Simulation summary

Formula	Method	Remark	log10(k∞,max/s⁻¹) at 200 °C	log10(k∞,max/s⁻¹) at 300 °C	log10(k∞,max/s⁻¹) at 400 °C
gas-phase reaction [GaCl2(OMe)]2 → 2 GaCl2(OMe)	a collision-limit estimate on ωB97M(2)//PBE0-D3(BJ)	not checked against measurements	-4.5	-0.2	2.9